Calculated properties

Fe2CoNi in Cm | DFT (LDA) | density of states within about 0.2 eV of the Fermi level 0.997 states/eV per atom | mean Fermi velocity 2.433 10⁵ m/s | spin polarisation near the Fermi level -56.37 % | largest spin moment on one atom 2.536 μB
AgNbS3 in R3c | HSE06@PBE | calculated band gap 1.09 eV
ordered KAgSe0.5Te0.5 in P4mm, uniaxial [001] strain of +1.6% | DFT (LDA) | calculated smallest direct gap 0.330 eV
BaMgTi2O6 in Pmm2 | revTPSS (remark: doubtful: it includes the strain energy of another functional's geometry) | formation energy -2.89 eV/atom
Al3P2As in P3m1 | PET-OMat-S (machine-learned potential) | elastic constant C44 39.00 GPa | Poisson's ratio (Hill average) 0.258 | Vickers hardness (empirical estimate) 6.699 GPa | longitudinal speed of sound in a polycrystal 6.998 km/s | transverse speed of sound in a polycrystal 3.999 km/s | elastic Debye temperature 474.1 K
ZrSnSe4, sheet, +1.6% biaxial strain in its plane | DFT-PBEsol | mean distance to the nearest neighbour 2.694 Å | height between the outermost atoms 3.140 Å | shortest distance from Se to its first shell of neighbours 2.684 Å | longest distance from Se to its first shell of neighbours 2.796 Å
ordered Ga0.25Al0.75As in Pm, shear strain of +1.5% between the [001] and [100] directions | DFT-PBE | mean electron effective mass 0.10 m_e
ordered Sn0.25Si0.25Ge0.5 in R3m, uniaxial [0001] strain of -0.8% | DFT-PBE | density of states within about 0.2 eV of the Fermi level 0.053 states/eV per atom